Computed values

Task: estimate the DFT-LDA result for a freestanding sheet of Mo<sub>3</sub>NbS<sub>4</sub>Se<sub>4</sub> (No. 8) (thickness 1 layer) (remark: doubtful: it includes the strain energy of another functional's geometry).
Answer: E<sub>form</sub> -0.89 eV/atom

Task: estimate the r²SCAN-L result for Nb<sub>2</sub>Ta (No. 65) (remark: doubtful: it includes the strain energy of another functional's geometry).
Answer: E<sub>form</sub> 0.00 eV/atom

Q: What does r²SCAN+SOC give for Ag<sub>5</sub>Pt (No. 189) (remark: doubtful: it includes the strain energy of another functional's geometry)?
A: The E<sub>form</sub> is 0.00 eV/atom.

Task: estimate the PET-OMat-S (machine-learned potential) result for Nb<sub>2</sub>NiPt (No. 12).
Answer: E<sub>form</sub> -0.37 eV/atom

Task: estimate the r2SCAN meta-GGA result for B2 CuGd.
Answer: E<sub>form</sub> -0.14 eV/atom

Q: What does r²SCAN+SOC give for Mo<sub>4</sub>Ta<sub>5</sub>V (No. 123) (remark: doubtful: it includes the strain energy of another functional's geometry)?
A: The E<sub>form</sub> is -0.16 eV/atom.

Task: estimate the DFT (PBEsol) result for CuI2Br (P21/m).
Answer: E<sub>form</sub> -0.36 eV/atom

Q: What does DFT-LDA give for B<sub>4</sub>MnW (No. 11) (remark: doubtful: it includes the strain energy of another functional's geometry)?
A: The E<sub>form</sub> is -0.28 eV/atom.

Task: estimate the r2SCAN meta-GGA result for Y2CoRh3B4C2 (C222).
Answer: E<sub>form</sub> -0.63 eV/atom

Q: What does HSE06 hybrid DFT give for Al<sub>2</sub>Ni<sub>3</sub>Zn (No. 123) (remark: doubtful: it includes the strain energy of another functional's geometry)?
A: The E<sub>form</sub> is -0.57 eV/atom.

Task: estimate the PET-OMat-S (machine-learned potential) result for Li8ZnCdN4 (P2/m).
Answer: E<sub>form</sub> -0.37 eV/atom

Task: estimate the PET-OMat-S (machine-learned potential) result for MoNb<sub>2</sub>Zn (No. 123).
Answer: E<sub>form</sub> -0.05 eV/atom

Task: estimate the HSE06 hybrid DFT result for Y3C2 (P-3m1) (remark: doubtful: it includes the strain energy of another functional's geometry).
Answer: E<sub>form</sub> -0.41 eV/atom

Q: What does SOGGA11 give for N<sub>3</sub>Sc<sub>4</sub>Zn (No. 194) (remark: doubtful: it includes the strain energy of another functional's geometry)?
A: The E<sub>form</sub> is -1.42 eV/atom.

Q: What does PET-OMAD-S (machine-learned potential) give for AlPt<sub>6</sub>Zn<sub>8</sub> (No. 148)?
A: The E<sub>form</sub> is -0.46 eV/atom.

Q: What does LAK give for CHfW (No. 157) (remark: doubtful: it includes the strain energy of another functional's geometry)?
A: The E<sub>form</sub> is -0.42 eV/atom.

Task: estimate the r2SCAN meta-GGA result for Ag<sub>5</sub>Sc<sub>4</sub>Zr (No. 123).
Answer: E<sub>form</sub> -0.21 eV/atom

Task: estimate the rMS-RPBEl result for Au<sub>7</sub>Pd<sub>2</sub> (No. 162).
Answer: E<sub>form</sub> -0.06 eV/atom

Task: estimate the PET-OMat-S (machine-learned potential) result for FeCo4Ir7 (P2/m).
Answer: E<sub>form</sub> 0.01 eV/atom

Q: What does rVV10 give for a sheet of Mg2Ga2S2Se3 (P-3m1) (1 layer)?
A: The E<sub>form</sub> is -0.98 eV/atom.

Task: estimate the r2SCAN meta-GGA result for Mn3Ni (P63/mmc).
Answer: E<sub>form</sub> 0.31 eV/atom

Q: What does rev-vdW-DF2 give for CaMg2Ir (Cmcm) (remark: doubtful: it includes the strain energy of another functional's geometry)?
A: The E<sub>form</sub> is -0.37 eV/atom.

Q: What does r2SCAN meta-GGA give for Cs<sub>4</sub>SSe<sub>2</sub>Te<sub>3</sub> (No. 1)?
A: The E<sub>form</sub> is -0.91 eV/atom.

Q: What does DFT (PBEsol) give for Zn2Sn2AsSb3 (C2)?
A: The E<sub>form</sub> is -0.04 eV/atom.

Task: estimate the r2SCAN meta-GGA result for CFe<sub>2</sub>La<sub>2</sub>Si<sub>2</sub> (No. 12).
Answer: E<sub>form</sub> -0.51 eV/atom

Task: estimate the BEEF-vdW result for CuGeP<sub>2</sub> (No. 122) (remark: doubtful: it includes the strain energy of another functional's geometry).
Answer: E<sub>form</sub> -0.02 eV/atom

Task: estimate the DFT-LDA result for ZnSnBi2 (I-42d) (remark: doubtful: it includes the strain energy of another functional's geometry).
Answer: E<sub>form</sub> 0.11 eV/atom

Q: What does HSE06 hybrid DFT give for S<sub>2</sub>Se<sub>2</sub>V<sub>5</sub> (No. 12) (remark: doubtful: it includes the strain energy of another functional's geometry)?
A: The E<sub>form</sub> is -0.93 eV/atom.

Q: What does HSE06 hybrid DFT give for As<sub>2</sub>LaU (No. 123) (remark: doubtful: it includes the strain energy of another functional's geometry)?
A: The E<sub>form</sub> is -1.56 eV/atom.

Q: What does TM give for a freestanding sheet of Te<sub>2</sub>Ti (No. 186) (thickness 1 layer) (remark: doubtful: it includes the strain energy of another functional's geometry)?
A: The E<sub>form</sub> is -0.70 eV/atom.

Q: What does HSE06 hybrid DFT give for Co<sub>4</sub>P<sub>4</sub>Se<sub>3</sub>Te (No. 7)?
A: The E<sub>form</sub> is -0.44 eV/atom.

Q: What does vdW-DF2 give for NbSn<sub>2</sub> (No. 139) (remark: doubtful: it includes the strain energy of another functional's geometry)?
A: The E<sub>form</sub> is 0.34 eV/atom.